DFT results

Calculations on HfSi8TaTi2 (Pm, No. 6) with r2SCAN meta-GGA yield a DOS within ~0.4 eV of E_F of 0.335 states/eV per atom. With DFT-LDA, we obtain for GeSi3W2 (Aem2, No. 39) a DOS within ~0.4 eV of E_F of 0.151 states/eV per atom. With r²SCAN+rVV10, we obtain for CoFeMnNi5 (P4/mmm, No. 123) a DOS within ~0.4 eV of E_F of 0.589 states/eV per atom, a degree of spin polarisation around E_F of -47.12 % and a largest on-site spin moment of 3.476 μB. Calculations on InRu (Pm-3m, No. 221) with rev-vdW-DF2 (remark: doubtful) yield a DOS within ~0.4 eV of E_F of 0.916 states/eV per atom. Calculations on a neutral Si vacancy (site 1 of 2) in PdPtSi2 (Pmn21, No. 31) (cell size N_atoms = 32) with rev-vdW-DF2 yield a DOS within ~0.4 eV of E_F of 0.261 states/eV per atom. Calculations on Rh-site Pd in Al2CoRh (P4/mmm, No. 123) (dopant: Pd, 25%) with WC yield a DOS within ~0.4 eV of E_F of 0.400 states/eV per atom, a degree of spin polarisation around E_F of 18.43 %, a total magnetic moment per cell of 1.73 μB and a largest on-site spin moment of 0.477 μB. Calculations on Si-site Ga (site 4 of 6) in Ge3Si3Sn2 (P1, No. 1) (1 out of 12) with DFT (PBEsol) yield a DOS within ~0.4 eV of E_F of 0.119 states/eV per atom. Calculations on Ge2SiC (P-4m2) with AM05 yield a DOS within ~0.4 eV of E_F of 0.078 states/eV per atom. With DFT (PBEsol), we obtain for C-site B in CNTi2 (P4/mmm, No. 123) (1 out of 8) a DOS within ~0.4 eV of E_F of 0.298 states/eV per atom. With DFT (PBE), we obtain for a neutral S vacancy in BaS3Ta (P63/mmc, No. 194) (cell size N_atoms = 30) (remark: doubtful) a DOS within ~0.4 eV of E_F of 0.384 states/eV per atom. Calculations on HfTa3O8 (Pmmm) with r2SCAN meta-GGA yield a DOS within ~0.4 eV of E_F of 0.355 states/eV per atom. Calculations on cubic vanadium carbide with optB88-vdW yield a DOS within ~0.4 eV of E_F of 0.575 states/eV per atom. Calculations on AlCo2 (P-3m1, No. 164) with r2SCAN meta-GGA yield a DOS within ~0.4 eV of E_F of 0.604 states/eV per atom, a degree of spin polarisation around E_F of -43.38 % and a largest on-site spin moment of 2.177 μB. Calculations on a neutral Pd antisite on the Bi site in BiPd (P63/mmc, No. 194) (cell size N_atoms = 32) with DFT (PBE) yield a DOS within ~0.4 eV of E_F of 0.514 states/eV per atom. With r2SCAN meta-GGA, we obtain for a neutral S antisite on the Se site (site 1 of 2) in Pt2SSe2Te (P3m1, No. 156) (cell size N_atoms = 24) a DOS within ~0.4 eV of E_F of 0.256 states/eV per atom. Calculations on Ge2Si3Sn3 (P1, No. 1) with SCAN yield a DOS within ~0.4 eV of E_F of 0.242 states/eV per atom. Calculations on Si5Sn (P-3m1, No. 164) with rev-vdW-DF2 yield a DOS within ~0.4 eV of E_F of 0.076 states/eV per atom. With revTPSS, we obtain for GeSi3Sn2 (P3m1, No. 156) a DOS within ~0.4 eV of E_F of 0.096 states/eV per atom. Calculations on a neutral In vacancy (next to 5 Au and 8 In) in AuIn2 (P4/nmm, No. 129) (cell size N_atoms = 24) with r²SCAN+rVV10 (remark: doubtful) yield a DOS within ~0.4 eV of E_F of 0.371 states/eV per atom. With optB88-vdW, we obtain for S-site P (site 3 of 4) in Mo3NbS8 (Pmm2, No. 25) (dopant: P, 12.5%) (remark: doubtful) a DOS within ~0.4 eV of E_F of 0.399 states/eV per atom. With LAK, we obtain for CNNbTa (P3m1, No. 156) a DOS within ~0.4 eV of E_F of 0.494 states/eV per atom. Calculations on N6Nb2Ta3Ti (Pm, No. 6) with DFT (PBEsol) yield a DOS within ~0.4 eV of E_F of 0.288 states/eV per atom. Calculations on Si-site Sn (site 4 of 6) in IrNiSi2 (Pmm2, No. 25) (dopant: Sn, 16.7%) with DFT (PBEsol) yield a DOS within ~0.4 eV of E_F of 0.351 states/eV per atom. With r2SCAN meta-GGA, we obtain for NdS (Fm-3m) a DOS within ~0.4 eV of E_F of 1.090 states/eV per atom, a degree of spin polarisation around E_F of 73.09 % and a largest on-site spin moment of 3.261 μB.